TaWSe4 (space group C2/m); optB88-vdW (remark: doubtful); mean density of states in a window of roughly ±0.4 eV centred on EF 0.456 states/eV per atom
Hf5ZrN6 (space group C2/m), -2% biaxial strain parallel to (001); DFT-PBEsol; mean density of states in a window of roughly ±0.4 eV centred on EF 0.289 states/eV per atom; strain-induced change in total energy 14.89 meV per atom; avg. in-plane stress (+ = tension) -10.37 GPa
TaSiC2 (space group Pm), -1.5% strain applied along the [001] axis; DFT-r2SCAN; mean density of states in a window of roughly ±0.4 eV centred on EF 0.313 states/eV per atom; strain-induced change in total energy 1.990 meV per atom; σ (uniaxial, tension positive) -3.502 GPa
Ba10InAl10Sn (space group Pmm2); r²SCAN+SOC; mean density of states in a window of roughly ±0.4 eV centred on EF 0.498 states/eV per atom